Within HSE06 ΔSCF on r2SCAN+rVV10 geometries, an O atom (bonded to C and Hf, and to Si of the surface; O-C 1.44 Å, O-Hf 2.14 Å, O-surface Si 1.75 Å) of intact adsorbed Hf(OMe)4 on amorphous SiO2 after drying, with 1.4 free OH/nm² and exposed, strained Si centers (surface coverage 0.69 nm⁻²) (remark: not checked against measurements; one small patch, and a learned potential made the glass; the surface is metastable, as it has a lower form; at best metastable, as a reacted form is lower) is found to have a core-level O 1s binding-energy shift (relative to O bonded to C and Hf in gaseous Hf(OMe)4) of 2.55 eV.